Simulation summary

When an excess Co atom in non-crystalline Na2Si2O5 (defect charge 0, energetically preferred site of each cell, arithmetic mean over cells) is calculated with PBEsol on r2SCAN geometries (remark: not checked against measurements; a learned potential made the glass), the solution energy (against bulk Co) is 2.98 eV and the solution energy (against a free Co atom) is -2.84 eV.